Simulation summary

clean NiAl(110), Ru atom (in a molecule with no bond to the surface; bonded to 10 C) of intact adsorbed Ru(EtCp)2, adsorbed at an areal density of 1.08/nm² by r2SCAN ΔSCF on r2SCAN+rVV10 geometries (remark: its lab check passed, but had no case like this; its calibration, in a metal, may not carry over; the hole is probably overscreened in this small cell; a charge-transfer final state, so the main line may lie higher; less sure for a transition metal in a compound) → Ru 3d5/2 core-electron binding energy (CEBE) from EF on a scale anchored to one measured line 280.16 eV
clean TiN(100), reaction [CHO2]* + MoCl5 → Cl* + [CHO2]MoCl4* at a full inhibitor layer of HCOOH (bound by HCOOH → CHO2* + ½ H2; 5.6 per nm²), in-plane cell area 1.78 nm² by rev-vdW-DF2//r2SCAN+rVV10 (remark: not checked against measurements; its electronic state is in doubt) → reaction energy from the separated reactants to the adsorbed products -1.03 eV
gaseous SiH(SiH3)2, name: hydridobis(silyl)silicon by binary-encounter-Bethe (BEB) theory on Hartree-Fock orbitals with an ωB97M-V threshold (remark: not checked against measurements) → total cross section for ionization by electron impact at 8 eV 0.0236 Å², total cross section for ionization by electron impact at 10 eV 0.419 Å², total cross section for ionization by electron impact at 12 eV 0.996 Å², total cross section for ionization by electron impact at 15 eV 2.83 Å², total cross section for ionization by electron impact at 20 eV 6.15 Å², total cross section for ionization by electron impact at 30 eV 10.4 Å²
SiO2 film on a relaxed Si0.5Ge0.5(001) substrate, mean line of the regular Si atoms inside the Si0.5Ge0.5 in a stack by PBEsol on HSE06 geometries (remark: one small model of the interface; the alloy is an ordered stand-in; the frozen core made Si's shifts 12% too large in test molecules) → σ of the initial-state Si 2p core-level shifts over atoms 0.09 eV
RuH2(PF3)4* + H* → RuH(PF3)4* + H2* on Ru/Si-terminated CsCl-type RuSi(110) by r2SCAN+rVV10//rev-vdW-DF2 (remark: the same calculation in rev-vdW-DF2 missed its lab check; only an estimate, as no saddle converged) → activation energy Ea (reference: reactants adsorbed separately) 0.36 eV
gaseous Mg(iPr-amd)2, name: bis(N,N'-diisopropylacetamidinato)magnesium by binary-encounter-Bethe (BEB) theory on Hartree-Fock orbitals with an ωB97M-V threshold (remark: not checked against measurements) → total cross section for ionization by electron impact at 8 eV 0.224 Å², total cross section for ionization by electron impact at 10 eV 0.996 Å², total cross section for ionization by electron impact at 12 eV 2.06 Å², total cross section for ionization by electron impact at 15 eV 5.99 Å², total cross section for ionization by electron impact at 20 eV 16.8 Å², total cross section for ionization by electron impact at 30 eV 33.3 Å²
SbEt3 adsorbed on bare Cu(111), undissociated, 0.67 molecules/nm² by rev-vdW-DF2 (remark: the same calculation in r2SCAN+rVV10 missed its lab check) → binding energy to the surface (negative if bound) -1.56 eV
SiO2 in non-crystalline form, reaction Si-O + H2S → Si-SH + H-O of one molecule with one Si-O bond, with the unreacted molecule near a typical 1.62 Å bond between the Si to be attacked (4 O neighbors) and the leaving O (2 Si neighbors, bond angle 142°) by r2SCAN+rVV10 (remark: a learned potential made the glass) → distance between the attacked Si and the leaving O 1.62 Å, distance from the molecule-derived S to the attacked Si site 3.94 Å, d(S_molecule–H_transferred) 1.34 Å, interatomic distance between the departing O and the migrating H 3.71 Å
amorphous In-Ga-Zn oxide (In:Ga:Zn = 4:2:3), Zn atom (bonded to 4 O; 3.86 Å from the defect) at an O vacancy (charge +2; the missing O was bonded to 2 In and 2 Zn; nearest metals In at 2.2 Å, Zn at 2.3 Å, Zn at 2.4 Å, In at 2.5 Å and In at 3.4 Å) by r2SCAN (remark: such values missed their lab check; a learned potential made the glass) → nuclear quadrupole coupling constant C_Q of ⁶⁷Zn -19.5 MHz, η (EFG) 0.17
twin boundary parallel to (-203) in β-phase Ga2O3 by r2SCAN (remark: from thin grains and few k-points, so it can be tenths of an eV off; the two grains' band edges are offset, which narrows the gap; may depend on the cell's size) → position of the highest occupied level relative to the bulk valence band edge 0.42 eV, lowest unoccupied level relative to the bulk CBM -0.26 eV
gas-phase reaction ZrEt(OMe)3 → ZrH(OMe)3 + C2H4 by r2SCAN-D4//PBE0-D3(BJ) (remark: not checked against measurements) → enthalpy of activation, ΔH‡, at T = 298 K for one step 127.1 kJ mol⁻¹
CF3 adsorbed on silicon (100)-(2×1) terminated with one H per dimer atom, coverage 0.85 per nm², reacted: split into CF2 (on Si) and F (on Si), 1 C-F bond opened by HSE06-D3//r2SCAN+rVV10 (remark: not checked against measurements; other products may be lower) → reactive chemisorption energy, gas-phase reference (negative = exothermic) -1.51 eV
amorphous In-Ga-Zn oxide (In:Ga:Zn = 3:1:2), Zn atom (bonded to 4 O; 3.57 Å from the defect) at an O vacancy holding one H (charge -1; as H on metal; the missing O was bonded to 2 In and 1 Ga; nearest metals Ga at 1.8 Å, In at 2.2 Å, In at 2.4 Å, Ga at 3.4 Å and Zn at 3.5 Å) by HSE06 on r2SCAN geometries (remark: such values missed their lab check; a learned potential made the glass; it may ionize in a larger cell; metals trap two of the electrons, and in HSE06 such forms are almost never as stable as charge +1; the sign means little, as η is near 1) → nuclear quadrupole coupling constant C_Q of ⁶⁷Zn -17.4 MHz
amorphous SiBCN (hydrogen content 8 at.%, cell composition Si28B24N54C8H10), reaction B-N + H2O → B-OH + H-N of one molecule with one B-N bond, for one 1.45 Å bond chosen for a low-energy transition state, attacked B bonded to 3 N, leaving N bonded to 1 H and 2 B at 104° and 118° to that bond by PBE0-D3(BJ) on r2SCAN+rVV10 geometries (remark: the same calculation in r2SCAN+rVV10 missed its lab check on reaction energies; the glass is a bond-switching model; this glass's gap and easiest reactions may be those of defects; the attacked bond doesn't fully break) → net reaction energy E_rxn (reference: molecule in vacuum and empty glass matrix, negative values favorable) -2.20 eV
amorphous InGaZnO_x (In/Ga/Zn molar ratio 2/1/3), Zn atom (bonded to 4 O; 2.68 Å from the defect) at interstitial H (charge +1; as a hydroxyl; nearest metals Zn at 2.5 Å, Zn at 2.5 Å, In at 2.7 Å, Zn at 2.7 Å and In at 3.0 Å) by r2SCAN (remark: not checked against measurements; a learned potential made the glass; without the cell's charged background, about 0.2 eV higher per unit of positive charge; with the core hole its sign may differ) → initial-state Zn 1s core-level shift (CLS) from the mean Zn binding energy in the defect-free film 0.28 eV, initial-state chemical shift of the Zn 1s XPS binding energy from the same atom's defect-free value 0.36 eV
an O vacancy near the interface of amorphous Al2O3 on amorphous InGaZnO4, 2.4 Å into the amorphous InGaZnO4 from interface 1, total charge 0, reaction: the O vacancy + H2 → 2 H on its cations by r2SCAN (remark: one path at one site in one model; the H2 is bound to the site; may include a change elsewhere in the stack; the start is hardly a minimum; the reactants have a lower arrangement; only H's modes are counted, with one too many at the saddle; not checked against measurements) → ZPE(TS) − ZPE(initial state), H isotope -0.018 eV, forward-barrier shift from zero-point motion with deuterium -0.013 eV, zero-point vibrational energy correction to the reverse activation barrier, ordinary hydrogen (¹H) 0.019 eV, zero-point energy correction to the reverse barrier for deuterium 0.013 eV, zero-point vibrational energy (ZPVE) correction to the energy of reaction, with H -0.037 eV, difference in zero-point energy between products and reactants, with deuterium -0.026 eV
COH(a) → OH(a) + C(a) on the ruthenium (10-11) surface by RPBE//rev-vdW-DF2 (remark: not checked against measurements) → ΔrE for separately adsorbed species -0.52 eV
polar orthorhombic HfO2 (space group 29) with cation-site Al at 6.25% and compensating O vacancies on 1.56% of the O sublattice, +1% biaxial strain relative to the polar phase's (111) plane, lowest-energy orientation for this phase, one Hf30Al2O63 SQS cell by HSE06 on r2SCAN+rVV10 geometries (remark: not checked against measurements) → energy relative to the polar orthorhombic Pca2_1 film 0.0 meV per formula unit
process BH(OH)(g) + e⁻ → B(OH)(g) + H⁺(g) + 2e⁻ by PBE0-D3(BJ)//ωB97X-D3(BJ) (remark: not checked against measurements) → 0 K thermochemical threshold energy 16.14 eV
Ag_Cu in a-Cu50Zr50, avg. over sites by PBEsol on r2SCAN geometries (remark: not checked against measurements; a learned potential made the glass; only 1 site gave a value; sites were chosen for an easy hop of the host's atom) → migration barrier into a neighboring Cu vacancy 1.54 eV
isolated neutral Co–Re atom pair, collision: head-on, energy: CM frame, electronic state: lowest found by scalar-relativistic CCSD(T) (remark: not checked against measurements; lacks spin-orbit coupling, which matters here; less sure, as one determinant describes the pair poorly) → distance of closest approach at 1 eV 1.850 Å, distance of closest approach at 3 eV 1.715 Å
Mo3Al [Pm-3n], off-center O on Mo's site by r2SCAN + defect scattering theory (remark: not checked against measurements; another form has nearly the same energy) → residual resistivity increase per at.% of defects, dilute limit 47.8 μΩ cm per at.%
gas-phase reaction Ru(C6H6)(C4H6) → Ru(C6H6) + butadiene, C4H6: butadiene by r2SCAN-D4//PBE0-D3(BJ) (remark: not checked against measurements) → BDE_298 356.9 kJ mol⁻¹
Si vacancy on the Hf/Si-terminated (211) surface of CuAl2-type Hf2Si, without reconstruction, thermodynamically most stable termination by RPBE (remark: the same calculation in r2SCAN missed its lab check on pure metals' adatoms; this ideal face wouldn't be stable in equilibrium) → Em (∥ [-111]) 2.15 eV, sum of formation and migration energies for diffusion along [-111], stoichiometric composition at 300 °C 3.09 eV
amorphous WO3 with 4.1 OH per nm² (a model of tungsten's native oxide) versus methylated amorphous SiO2 (a model of SiOCH), with 2.8 Si-CH3 and 1.4 OH per nm², initial uptake of bis(ethylcyclopentadienyl)ruthenium after the inhibitor butylphosphonic acid (100 Pa; a layer with a one-molecule gap in each cell wherever it stays, which leaves SiOCH with none), precursor at 10 Pa by transition-state theory on HSE06-D3(BJ)//r2SCAN+rVV10 (no better than guessing on published processes) (remark: r2SCAN+rVV10 missed its lab check on sticking probabilities; first steps on ideal surfaces, not a film's selectivity; one patch of a glass that a learned potential made; the limits are for a further step that takes 1 s or no time; the slab may have a lower form; this approach missed its lab check on selectivity; uptake on SiOCH may be too high; uptake on oxidised W is rough) → lower bound on log10 of the oxidized W:SiOCH uptake-rate ratio at 150 °C 10.5, upper limit of the base-10 logarithm of the uptake rate on oxidised tungsten relative to SiOCH at 150 °C 22.8
wurtzite ZnO [P63mc], As on O's site, charge 0, spin 1/2, about Cs symmetry, nucleus: O with 4 Zn at 1.96 to 1.98 Å, 3.32 Å from the atom with the most spin, mean of 2 alike by r2SCAN on HSE06 geometries (remark: in a test radical the isotropic part was over 25% off the all-electron value) → isotropic hyperfine parameter a for ¹⁷O -13.1 MHz, uniaxial hyperfine constant b of the oxygen-17 nucleus (A∥ = a + 2b) -5.23 MHz
the reaction CH2OH* → HCHO* + H* on Sc/Si-terminated ScSi(010) (axes c < a < b) by optB88-vdW//rev-vdW-DF2 (remark: not checked against measurements) → ΔrE for separately adsorbed species -0.82 eV
transition state of the gas-phase ligand exchange TaI5 + SiH3N(CH3)2 → Ta(N(CH3)2)I4 + SiH3I, on the singlet surface by ωB97X-D3(BJ) → length of the Ta-I bond being cleaved 2.84 Å, Mayer bond order (MBO) of the Ta–I bond being broken 0.68, length of the Si-N bond being cleaved 2.16 Å, Mayer bond order (MBO) of the Si–N bond being broken 0.46, incipient Ta–N bond distance 2.18 Å, Mayer bond order of the forming Ta-N bond 0.66
gas-phase reaction TaCl4(NHMe) → TaHCl4 + HN=CH2 by r2SCAN-D4//PBE0-D3(BJ) (remark: not checked against measurements; the saddle lies below the separated products) → enthalpy of activation, ΔH‡, at T = 298 K for one step 184.9 kJ mol⁻¹
single Sc atom on freestanding 1H-MoSe2 monolayer with one Se vacancy in the top Se layer by HSE06+rVV10 on r2SCAN+rVV10 geometries (remark: not checked against measurements) → crossing barrier from the upper face to the lower face, with the landed adatom as initial state 3.64 eV, bottom-to-top penetration barrier (Eb) from the as-landed adsorbed state 1.12 eV
surface reaction cyclo[C(CH2)CHCHCHCH](ads) → cyclo[C(CH)CHCHCHCH](ads) + H(ads) on Rh(111) by optB88-vdW//rev-vdW-DF2 (remark: the same calculation in rev-vdW-DF2 missed its lab check) → energy barrier for the surface reaction from the adsorbed initial state 1.08 eV, transition-state energy relative to the gas-phase reactant -2.45 eV
isolated neutral F–Co atom pair, lowest electronic state found, relative to the separated-atom limit by scalar-relativistic MP2 (remark: not checked against measurements) → two-body interaction energy at 0.125 Å separation 11666.9 eV, two-body interaction energy at 0.15 Å separation 8421.3 eV, two-body interaction energy at 0.2 Å separation 4771.5 eV, two-body interaction energy at 0.25 Å separation 2963.9 eV, two-body interaction energy at 0.3 Å separation 1982.1 eV, two-body interaction energy at 0.35 Å separation 1385.1 eV